DFT results

r2SCAN with a full core hole run on a-InGaZnO₄, O atom (neighbours Ga at 1.80 Å (which has 4 O), Zn at 1.91 Å (4 O), In at 2.18 Å (5 O)), defect-free, quenched sample 1, 1 eV broadening, energy scale calibrated to ZnO's measured peak (remark: such values missed their lab check; a learned potential made the glass) finished: oxygen K-edge XAS onset (0.25 Mb cross-section threshold) = 531.99 eV, E_centroid (O K-edge XAS, 528–548 eV) = 538.65 eV, E_peak (O K-edge XAS, peak 1 of 3) = 535.2 eV, E_peak (O K-edge XAS, 2nd of 3 peaks) = 537.2 eV, energy position of peak 3 of 3 in the O K-edge absorption spectrum = 545.9 eV